- YSc$_4$N$_5$ (R-3m, rhombohedral), C$_{\mathrm{N}}$ (site 1 of 3), substituted fraction x = 1/15: GGA-PBEsol calculated gap between filled and empty levels 0.000 eV
- SnC (P3m1, trigonal), N$_{\mathrm{C}}$ (site 1 of 5), doped with 20% nitrogen: GGA-PBE calculated gap between filled and empty levels 0.000 eV
- SiGe$_5$N$_8$ (Pm, monoclinic), C$_{\mathrm{N}}$ (site 4 of 8), substituted fraction x = 1/16: HSE06@PBE calculated gap between filled and empty levels 1.984 eV, net spin moment of the cell 1 μB, largest spin moment on one atom 0.247 μB
- In$_4$PbTe$_3$ (I4/mcm, tetragonal): DFT-LDA calculated gap between filled and empty levels 0.000 eV
- In3AsSb2 (Cm), under +2.25% of biaxial strain in the (001) plane: r²SCAN (remark: doubtful: the k-points may have missed a band edge, or a crossing of bands) calculated gap between filled and empty levels 0.062 eV
- rhombohedral FeF3 (R-3c): HSE03 (remark: not the ground state; doubtful) calculated gap between filled and empty levels 3.559 eV, largest spin moment on one atom 4.401 μB; vs experimental value: ordered moment 4.45 μB (rhombohedral, for Fe, neutron diffraction)
- Ge$_2$Si (P3m1, trigonal), As$_{\mathrm{Ge}}$ (next to 3 Ge and 1 Si), +4.5% (0001) biaxial strain ({111} of the parent cubic lattice), 2.78% As-doped: TPSS calculated gap between filled and empty levels 0.000 eV
- Sn$_3$Ge$_2$SiN$_8$ (Pm, monoclinic), S$_{\mathrm{N}}$ (site 1 of 8), doped with 12.5% sulfur: GGA-PBEsol calculated gap between filled and empty levels 0.000 eV
- 2H-WSe2 (P63/mmc), Bi substituting for W, 1 in 8: TPSS calculated gap between filled and empty levels 0.000 eV
- HfPtSi (Pnma, orthorhombic), Ti$_{\mathrm{Hf}}$, substituted fraction x = 1/8: HSE calculated gap between filled and empty levels 0.000 eV
- Ga4Al3Sb7 (Cm), neutral Sb-on-Ga antisite (site 4 of 4), 42-atom cell: PBE0 calculated gap between filled and empty levels 1.292 eV
- Ge$_3$Si (P-6m2, hexagonal), V$_{\mathrm{Ge}}$[0] (site 3 of 3), simulation box of 32 atoms: r²SCAN calculated gap between filled and empty levels 0.000 eV
- IrO2, sheet: HSE calculated gap between filled and empty levels 0.000 eV
- In4Ga2P3As3 (Cm), neutral As vacancy (next to 3 Ga and 1 In), 36-atom cell: r²SCAN calculated gap between filled and empty levels 0.000 eV, calculated widest gap near the Fermi level 0.203 eV
- HfSe2 (P-3m1), neutral H interstitial, under -1.5% of biaxial strain in the (0001) plane, 27-atom cell: PBE+D3(BJ) calculated gap between filled and empty levels 0.000 eV
- SnPtS$_2$Se$_2$ (P3m1, trigonal), Sn$_{\mathrm{S}}$[0] (site 1 of 2), simulation box of 24 atoms: PBE+D3(BJ) (remark: doubtful: the moment doesn't fit the electron count, so bands are partly filled on this k-mesh) calculated gap between filled and empty levels 0.000 eV
- In$_2$GaSb$_2$As (Cm, monoclinic), Al$_{\mathrm{Ga}}$, substituted fraction x = 1/6: DFT-LDA calculated gap between filled and empty levels 0.000 eV
- PtSSe (P3m1): PBE+D3(BJ) calculated gap between filled and empty levels 0.099 eV
- Hf$_2$SSe$_3$ (P3m1, trigonal), P$_{\mathrm{S}}$, substituted fraction x = 1/4: PBE+D3(BJ) calculated gap between filled and empty levels 0.000 eV
- Sb4Se3Te3 (P-1), neutral Te vacancy (6-fold site), 30-atom cell: optB86b-vdW calculated gap between filled and empty levels 0.000 eV
- InGa$_5$As$_6$ (Cm, monoclinic), Fe$_{\mathrm{Ga}}$ (site 4 of 5), doped with 20% iron: DFT-LDA calculated gap between filled and empty levels 0.000 eV
- SnSi$_2$Ge$_3$ (P3m1, trigonal), Sb$_{\mathrm{Si}}$ (site 2 of 4), substituted fraction x = 1/12: DFT-LDA calculated gap between filled and empty levels 0.000 eV
- WMo$_3$Te$_8$ (Pmm2, orthorhombic), V$_{\mathrm{Mo}}$[0] (site 2 of 3), simulation box of 24 atoms: optB88-vdW calculated gap between filled and empty levels 0.000 eV
- In$_4$PAs$_3$ (Cmm2, orthorhombic): DFT-LDA calculated gap between filled and empty levels 0.000 eV
- Cd$_6$S$_3$SeTe$_2$ (P3m1, trigonal), I$_{\mathrm{Te}}$ (site 1 of 2), substituted fraction x = 1/6: PBE+D3 calculated gap between filled and empty levels 0.000 eV
- In$_4$Ga$_3$AlN$_8$ (P-4, tetragonal), V$_{\mathrm{Ga}}$[0] (site 2 of 2), simulation box of 32 atoms: GGA-PBEsol calculated gap between filled and empty levels 0.000 eV
- Na$_3$BiO$_4$ (Cmmm, orthorhombic), N$_{\mathrm{O}}$ (6-fold site), with 12.5% nitrogen and -0.8% equibiaxial strain parallel to (001) in the ordered crystal's frame: HSE06@PBE calculated gap between filled and empty levels 1.803 eV, net spin moment of the cell 1 μB, largest spin moment on one atom 0.281 μB
- Cd4Hg2S3Se3 (P3m1), neutral Li interstitial, 36-atom cell: PBE+D3(BJ) calculated gap between filled and empty levels 0.000 eV
- AlGaNP (Pm, monoclinic), C$_{\mathrm{N}}$ (site 3 of 6), doped with 8.33% carbon: PBE+D3 calculated gap between filled and empty levels 0.000 eV
- half-Heusler ScAuSn (F-43m), Mn substituting for Sc, 1 in 8: r2SCAN+rVV10 (remark: doubtful: the moment doesn't fit the electron count, so bands are partly filled on this k-mesh) calculated gap between filled and empty levels 0.000 eV
- In$_2$GaAl$_2$As$_5$ (Cm, monoclinic), Pb$_{\mathrm{In}}$ (site 2 of 2), substituted fraction x = 1/6: GGA-PBE calculated gap between filled and empty levels 0.000 eV
- Ga$_2$TeSe (P-6m2, hexagonal): DFT-LDA calculated gap between filled and empty levels 0.029 eV